When Ga₂BP₃ (space group Cm, #8) is calculated with r²SCAN+SOC, the hole conductivity effective mass (directional harmonic mean) is 0.276 m_e.
We ran PBEsol on a neutral vacancy on the Ta sublattice (next to 4 Mo, 4 Ta and 6 W) in Ta₃W₂Mo (space group Pm, #6) (supercell size: 36 atoms, reference: pure elements) and found that its formation enthalpy is 3.87 eV.
We ran r²SCAN+D3(BJ) on ZrSn₄S₄Se₆ (space group P3m1, #156) and found that its unit-cell edge length a is 3.756 Å and its length of lattice vector c is 30.51 Å.
We ran HSE12s on the (0001) surface of trigonal Na3InCl6 (space group P-31c) (12.4 Å film) and found that its calculated energy band gap is 5.55 eV.
When Sc₄Ni₄Ga₃Si (space group P2/m, #10) is calculated with HSE06, the electronic DOS in a window of about ±0.4 eV centered on the Fermi energy is 0.469 states/eV per atom and the excess enthalpy over a mechanical mixture of Imma ScNiGa and Imma ScNiSi is -0.374 meV per atom.
When Ca₂MgAg₄Al₃ (space group P4̄m2, #115) is calculated with HSE06, the incompressibility is 57 GPa.
We ran r²SCAN+SOC on W₃MoGe₂Si₆ (space group C2/m, #12) and found that its electronic DOS in a window of about ±0.4 eV centered on the Fermi energy is 0.122 states/eV per atom.
When a (100)-oriented Hf₂TiGa₂ surface (space group P4/mbm, #127) (film thickness 10.4 Å) is calculated with HSE06 (remark: doubtful: it includes the strain energy of another functional's geometry), the γ_surf is 2.28 J/m2.
We ran r²SCAN on a substitutional Ga impurity at the Al site (site 1 of 3) in Pt₂NiAl₃ (space group P4̄m2, #115) (substitution level 1/12) and found that its unit-cell edge length a is 4.062 Å, its length of lattice vector c is 5.991 Å, its average nearest-neighbor distance at the 4-coordinate dopant site is 2.530 Å and its ΔV/V (per-atom volumes) is 0.066 %.
We ran PET-MAD-S 1.6 (machine-learned potential) on a neutral Al vacancy in Pd4In3Al (space group R3) (32-atom cell, from the pure elements) and found that its formation enthalpy is 2.23 eV.
We ran PBEsol on In at a substitutional site in Au (space group Fm3̄m, #225) (substitution level 1/27) (remark: doubtful) and found that its electronic DOS in a window of about ±0.4 eV centered on the Fermi energy is 0.269 states/eV per atom.
When Zr₄NiP (space group P4/mcc, #124) is calculated with r²SCAN-L, the electronic DOS in a window of about ±0.4 eV centered on the Fermi energy is 0.922 states/eV per atom.
When Sb substituting for Te (next to 1 Cd and 5 Pb) in Pb5CdSe3Te3 (space group P1) (1 in 6) is calculated with LDA (remark: doubtful: it includes the strain energy of another functional's geometry), the ΔE_sub is 1.26 eV.
When MgSc₁₄Hf (space group P4/mmm, #123) is calculated with HISS, the electronic DOS in a window of about ±0.4 eV centered on the Fermi energy is 1.106 states/eV per atom.
We ran BEEF-vdW on a substitutional Be impurity at the Bi site (3-fold site) in laitakarite (Bi₄Se₃) (substitution level 1/16) and found that its ΔE_sub is 1.96 eV.
When a (0001) film of VSn2 (about 7 Å thick, with Al for the outermost Sn) is calculated with r²SCAN, the magnetization M is 1.08 μB/atom.
We ran r²SCAN+rVV10 on a neutral Sb-on-P antisite defect (site 1 of 3) in In₄P₃Sb (space group P1, #1) (supercell size: 32 atoms, reference: pure elements) (remark: doubtful: it includes the strain energy of another functional's geometry) and found that its formation enthalpy is 0.27 eV.
When B2 ScIr (space group Pm3̄m, #221) is calculated with HSE06, the calculated E_LUMO − E_HOMO is 0.000 eV.
We ran PBEsol on the (11-20) surface of CdGa4Sb4S (space group R3m) (4.3 Å film) and found that its calculated smallest valence-to-conduction band gap at the same k-point is 1.456 eV.
We ran r²SCAN on a (0001)-oriented Cs₂TaBr₆ surface (space group P3̄m1, #164) (film thickness 6.3 Å) and found that its γ_surf is 0.05 J/m2.
When a 2D sheet of MgSn₂O₃ (space group Pmm2, #25) (layer count 2) is calculated with HSE06+D3, the calculated energy band gap is 2.01 eV.
When a (010)-oriented Fr₂Na₃I₅ surface (space group C2/m, #12) (film thickness 4.9 Å) is calculated with HSE03, the calculated energy band gap is 4.29 eV.
We ran PBEsol on the (100) surface of Sr2Ca2Mg (space group I4/mmm) (6.2 Å film) and found that its γ_surf is 0.54 J/m2.
When Pt4S5Te3 (space group Pm) is calculated with r²SCAN+D3(BJ), the mean atomic volume is 20.9 A^3/atom.